amorphous In-Ga-Zn-O (In:Ga:Zn = 2:1:2), Zn atom (neighbours O at 1.93, 1.98, 2.01 and 2.04 Å; nearest metal Zn at 3.02 Å; 3.02 Å from the defect) at interstitial H (charge +1; as a hydroxyl; nearest metals Ga at 2.4 Å, In at 2.4 Å, In at 2.7 Å, Zn at 2.8 Å and Zn at 3.0 Å)
functional: HSE06 ΔSCF on r²SCAN geometries
remark: not checked against measurements; a learned potential made the glass; without the cell's charged background, about 0.2 eV higher per unit of positive charge
XPS chemical shift ΔEb of the Zn 2p level relative to its mean in the defect-free film: -0.05 eV

diffusion of the Co vacancy along the Σ3 (112)[1-10] symmetric tilt grain boundary in fluorite CoSi2
functional: DFT (r2SCAN)
remark: not checked against measurements
defect segregation energy, E_seg, from the CoSi2 bulk to the boundary (negative for attraction): -0.82 eV